First-principles data

formula; space group; case; lab value; method; remark; surface energy per unit area [J/m2]
KNaPH; P3m1; (11-20) surface, 14.9 Å film; -; r²SCAN+D3(BJ)-ATM; -; 0.38
fluorite calcium fluoride(311) slab; -; slab thickness = 21.2 Å; CaF2 (Fm-3m): surface energy = 0.45 J/m² (experimental); vdW-DF3-opt2; doubtful: it includes the strain energy of another functional's geometry; 1.11
MgAgCl3(11-20) slab; R-3; slab thickness = 13.0 Å; -; HSE06; -; 0.17
CdHg2STe2(100) slab; Imm2; slab thickness = 6.7 Å; -; rev-vdW-DF2; doubtful: it includes the strain energy of another functional's geometry; 0.30
HfTiCu(110) slab; I4mm; slab thickness = 8.6 Å; -; HSE06; doubtful: it includes the strain energy of another functional's geometry; 2.12
ordered SrSe0.8Te0.2(100) slab; I4/m; slab thickness = 14.9 Å; -; PBEsol+D3(BJ); doubtful: it includes the strain energy of another functional's geometry; 0.82
Mo2Ni(101) slab; I4/mcm; slab thickness = 5.5 Å; -; EAM (force field); -; 2.25
β-SrCN2; R-3m; (10-10) surface, 5.7 Å film; -; r²SCAN+SOC; doubtful: it includes the strain energy of another functional's geometry; 1.09
Ti2TaNbC4(110) slab; P4mm; slab thickness = 4.4 Å; -; r²SCAN+SOC; doubtful: it includes the strain energy of another functional's geometry; 1.89
CoAg2Cu3; P-3m1; (10-10) surface, 4.6 Å film; -; HSE06; doubtful: it includes the strain energy of another functional's geometry; 1.18
V5Ir(010) slab; Cmmm; slab thickness = 12.5 Å; -; r²SCAN+SOC; -; 3.29
ScZrInGa(110) slab; P4mm; slab thickness = 8.7 Å; -; WC; doubtful: it includes the strain energy of another functional's geometry; 1.33
BaIr2In5(100) slab; Immm; slab thickness = 4.3 Å; -; PBEsol; -; 0.88
RuIr2Co2; P-3m1; (10-10) surface, 6.9 Å film; -; LDA; doubtful: it includes the strain energy of another functional's geometry; 3.68
copper germanium telluride(010) slab; Imm2; slab thickness = 12.6 Å; -; PBEsol; -; 0.38
SrZnBiSb; I4/mmm; (100) surface, 9.0 Å film; -; HISS+SOC; doubtful: it includes the strain energy of another functional's geometry; 0.49
Sr4PbSe5(100) slab; I4/m; slab thickness = 4.9 Å; -; HSE06; -; 0.50
ZrTiSi(100) slab; P4/nmm; slab thickness = 7.5 Å; -; PBEsol; -; 2.39
ordered Cd0.2Zn0.8O(100) slab; I-4; slab thickness = 14.7 Å; -; HSE03; doubtful: it includes the strain energy of another functional's geometry; 1.47
strontium selenate(001) slab; P21/c; slab thickness = 10.4 Å; -; HSE06; -; 0.34
Mg5HfAu6(100) slab; C2/m; slab thickness = 20.9 Å; -; HISS; doubtful: it includes the strain energy of another functional's geometry; 0.89
dimolybdenum carbide(10-10) slab; P-31m; slab thickness = 9.0 Å; -; r2SCAN; -; 3.18
RhPdZnAl; P4mm; (110) surface, 8.5 Å film; -; PBEsol; -; 1.74
CaNi2In2(010) slab; C2/m; slab thickness = 7.9 Å; -; r²SCAN+rVV10; -; 1.27
ZrMoSi(010) slab; Pnma; slab thickness = 5.2 Å; -; vdW-DF-C09; doubtful: it includes the strain energy of another functional's geometry; 3.02
Pd2Au4In3(001) slab; C2/c; slab thickness = 10.2 Å; -; PBEsol; -; 0.93
TiPdSi(10-10) slab; P-62m; slab thickness = 9.2 Å; -; PET-MAD-S 1.6 (machine-learned potential); -; 2.21
MnNi3(0001) slab; R-3m; slab thickness = 10.1 Å; -; PBEsol; -; 2.40
Heusler ScPd2In(110) slab; -; slab thickness = 6.9 Å; -; HSE06; doubtful: it includes the strain energy of another functional's geometry; 1.25
ScHf2Rh4Zn(10-10) slab; R-3m; slab thickness = 5.2 Å; -; HSE12s; doubtful: it includes the strain energy of another functional's geometry; 2.02
Mg4NbPd5(110) slab; P4/mmm; slab thickness = 8.3 Å; -; r²SCAN+rVV10; doubtful: it includes the strain energy of another functional's geometry; 1.63
CuAlSeTe(010) slab; Cc; slab thickness = 16.3 Å; -; WC; doubtful: it includes the strain energy of another functional's geometry; 0.47